1. AlN (P63mc) with Pb on 2.78% of the Al sites (1.3×10²¹ cm⁻³), periodic array of neutral dopants, at the undoped r2SCAN lattice, no spin-orbit coupling: DFT-r2SCAN (remark: not checked against measurements) calculated mean energy of the minority-spin in-gap impurity band above the valence band maximum 3.46 eV, calculated lowest energy of the in-gap impurity band in the minority-spin channel with respect to the valence band edge 3.27 eV, calculated highest energy of the dopant-induced gap band in the minority spin channel with respect to the VBM 3.56 eV, minority-spin in-gap impurity band filling 0.0 %, weight of the minority-spin in-gap impurity states on the Pb site 34 %, contribution of the atoms neighboring Pb to the minority-spin in-gap impurity band 53 %
2. InP (F-43m) with Pb on 6.25% of the In sites (1.2×10²¹ cm⁻³), periodic array of neutral dopants, at the undoped r2SCAN+rVV10 lattice, no spin-orbit coupling: TASK on r2SCAN geometries (remark: not checked against measurements; its carriers are neither clearly free nor bound) calculated mean energy of the minority-spin in-gap impurity band above the valence band maximum 1.57 eV, calculated lowest energy of the in-gap impurity band in the minority-spin channel with respect to the valence band edge 1.22 eV, calculated highest energy of the dopant-induced gap band in the minority spin channel with respect to the VBM 1.66 eV, minority-spin in-gap impurity band filling 2 %, weight of the minority-spin in-gap impurity states on the Pb site 28 %, contribution of the atoms neighboring Pb to the minority-spin in-gap impurity band 49 %
3. Be-doped 3C-SiC (F-43m) with 3.12% of the Si sites substituted (1.5×10²¹ cm⁻³), non-SOC calculation, ordered array of charge-neutral dopants, undoped r2SCAN cell parameters, dopant point group 3m: DFT-r2SCAN (remark: not checked against measurements; another form is close in energy, and other methods may prefer it; its carriers are neither clearly free nor bound; the valence band edge is ill-defined) calculated mean energy of the minority-spin in-gap impurity band above the valence band maximum 0.78 eV, calculated lowest energy of the in-gap impurity band in the minority-spin channel with respect to the valence band edge 0.49 eV, calculated highest energy of the dopant-induced gap band in the minority spin channel with respect to the VBM 0.96 eV, minority-spin in-gap impurity band filling 0.0 %, weight of the minority-spin in-gap impurity states on the Be site 7 %, contribution of the atoms neighboring Be to the minority-spin in-gap impurity band 47 %
4. MgZnO2 (Pmc21) with Mo on 12.5% of the Mg sites (2.6×10²¹ cm⁻³), ordered alloy, periodic array of neutral dopants, at the undoped r2SCAN lattice, site symmetry 1, no spin-orbit coupling: TASK on r2SCAN geometries (remark: not checked against measurements; the host is distorted throughout the cell; another form is close in energy, and other methods may prefer it) calculated mean energy of the minority-spin in-gap impurity band above the valence band maximum 2.60 eV, calculated lowest energy of the in-gap impurity band in the minority-spin channel with respect to the valence band edge 2.28 eV, calculated highest energy of the dopant-induced gap band in the minority spin channel with respect to the VBM 2.74 eV, minority-spin in-gap impurity band filling 100 %, weight of the minority-spin in-gap impurity states on the Mo site 26 %, contribution of the atoms neighboring Mo to the minority-spin in-gap impurity band 16 %
5. GaAlAs2 (P-4m2) with O on 6.25% of the As sites (1.4×10²¹ cm⁻³), ordered alloy, periodic array of neutral dopants, at the undoped r2SCAN lattice, site symmetry mm2, no spin-orbit coupling: DFT-r2SCAN (remark: not checked against measurements; another form is close in energy, and other methods may prefer it) calculated mean energy of the minority-spin in-gap impurity band above the valence band maximum 1.48 eV, calculated lowest energy of the in-gap impurity band in the minority-spin channel with respect to the valence band edge 0.95 eV, calculated highest energy of the dopant-induced gap band in the minority spin channel with respect to the VBM 1.64 eV, minority-spin in-gap impurity band filling 1 %, weight of the minority-spin in-gap impurity states on the O site 7 %, contribution of the atoms neighboring O to the minority-spin in-gap impurity band 41 %
6. Sn-doped AlN (P63mc, 6.25% of Al sites substituted, 3.0×10²¹ cm⁻³), periodic charge-neutral doping, pristine r2SCAN lattice constants, SOC not included: DFT-r2SCAN (remark: not checked against measurements; its carriers are neither clearly free nor bound) calculated mean energy of the minority-spin in-gap impurity band above the valence band maximum 4.66 eV, calculated lowest energy of the in-gap impurity band in the minority-spin channel with respect to the valence band edge 3.89 eV, calculated highest energy of the dopant-induced gap band in the minority spin channel with respect to the VBM 5.02 eV, minority-spin in-gap impurity band filling 3 %, weight of the minority-spin in-gap impurity states on the Sn site 30 %, contribution of the atoms neighboring Sn to the minority-spin in-gap impurity band 53 %
7. tin-doped InP (F-43m) with a dopant concentration of 6.1×10²⁰ atoms/cm³ (3.12% of the phosphorus replaced), periodically repeated neutral impurity, at the pure host's r2SCAN+rVV10 lattice constants, SOC not included: TASK on r2SCAN geometries (remark: not checked against measurements; its carriers are neither clearly free nor bound; the valence band edge is ill-defined) calculated mean energy of the minority-spin in-gap impurity band above the valence band maximum 0.23 eV, calculated lowest energy of the in-gap impurity band in the minority-spin channel with respect to the valence band edge 0.10 eV, calculated highest energy of the dopant-induced gap band in the minority spin channel with respect to the VBM 0.38 eV, minority-spin in-gap impurity band filling 57 %, weight of the minority-spin in-gap impurity states on the Sn site 24 %, contribution of the atoms neighboring Sn to the minority-spin in-gap impurity band 19 %